Simulation summary

| Crystal | Case | Theory | Remark | Shortest adsorbate–surface Pd–Cu distance [angstrom] | Shortest adsorbate–surface C–Cu distance [angstrom] | Largest change in palladium-carbon bond length on adsorption [angstrom] | Maximum change in C–C bond length upon adsorption [angstrom] | Largest change in carbon-hydrogen bond length on adsorption [angstrom] |
|---|---|---|---|---|---|---|---|---|
| (allyl)(cyclopentadienyl)palladium adsorbed on bare Cu(111) | intact molecule, surface coverage 1.14 nm^-2 | r²SCAN+rVV10 | partly dissociated, with a bond stretched by over 18% | 2.45 | 2.09 | 2.590 | 0.040 | 0.012 |